single W adatom on the Cu(100) surface alloy with 25 at.% Pd in the outermost layer by transition-state theory on PBEsol with r²SCAN+rVV10's prefactor (remark: not checked against measurements; functionals disagree on its spin; the added element's arrangement is assumed; the prefactor is assumed, and may be tenfold off) -> single-path rate of place exchange between adatom and surface atom at 25 °C 3.3e+06 s⁻¹, single-path rate of place exchange between adatom and surface atom at 100 °C 5.1e+07 s⁻¹, single-path rate of place exchange between adatom and surface atom at 250 °C 1.2e+09 s⁻¹, single-path rate of place exchange between adatom and surface atom at 400 °C 6.8e+09 s⁻¹
individual Co atom on the (100) surface of Au by transition-state theory on RPBE with r²SCAN+rVV10's prefactor (remark: the same calculation in r2SCAN+rVV10 missed its lab check on barriers; the prefactor is assumed, and may be tenfold off) -> single-path rate of place exchange between adatom and surface atom at 25 °C 3.1e+10 s⁻¹, single-path rate of place exchange between adatom and surface atom at 100 °C 8.4e+10 s⁻¹
individual Ge atom on the (110) surface of Rh by transition-state theory on r²SCAN+rVV10 with PBEsol's prefactor (remark: this method missed its lab check on barriers; the slab's magnetism may be an artefact; the prefactor is assumed, and may be tenfold off) -> single-path rate of place exchange between adatom and surface atom at 25 °C 0.51 s⁻¹, single-path rate of place exchange between adatom and surface atom at 100 °C 170 s⁻¹, single-path rate of place exchange between adatom and surface atom at 250 °C 130000 s⁻¹, single-path rate of place exchange between adatom and surface atom at 400 °C 5.1e+06 s⁻¹
single W adatom on the Al(111) surface alloy with 25 at.% Zr in the outermost layer by transition-state theory on r²SCAN+rVV10 (remark: not checked against measurements; the adatom is only metastable, as it can enter the surface; the search for paths was incomplete; the adatom is metastable, as it's lower once it enters or rearranges the surface; a saddle lies slightly off the traced path; functionals disagree on its spin; the added element's arrangement is assumed; the prefactor is assumed, and may be tenfold off; only a scale, as the barrier is under 3 kT) -> single-path rate of place exchange between adatom and surface atom at 100 °C 6.1e+11 s⁻¹, single-path rate of place exchange between adatom and surface atom at 250 °C 1.8e+12 s⁻¹, single-path rate of place exchange between adatom and surface atom at 400 °C 3.4e+12 s⁻¹
single W adatom on the W_0.75Mg_0.25 surface alloy on W(110) (alloyed in the top layer only) by transition-state theory on RPBE with r²SCAN+rVV10's prefactor (remark: not checked against measurements; the added element's arrangement is assumed; the prefactor is assumed, and may be tenfold off) -> single-path rate of place exchange between adatom and surface atom at 25 °C 4.7e-27 s⁻¹, single-path rate of place exchange between adatom and surface atom at 100 °C 3.4e-19 s⁻¹, single-path rate of place exchange between adatom and surface atom at 250 °C 3.1e-10 s⁻¹, single-path rate of place exchange between adatom and surface atom at 400 °C 2.9e-05 s⁻¹
individual Fe atom on the (100) surface of Ir by transition-state theory on r²SCAN+rVV10 (remark: this method missed its lab check on barriers; the prefactor is assumed, and may be tenfold off) -> single-path rate of place exchange between adatom and surface atom at 25 °C 2.1e-13 s⁻¹, single-path rate of place exchange between adatom and surface atom at 100 °C 2.6e-08 s⁻¹, single-path rate of place exchange between adatom and surface atom at 250 °C 0.016 s⁻¹, single-path rate of place exchange between adatom and surface atom at 400 °C 27 s⁻¹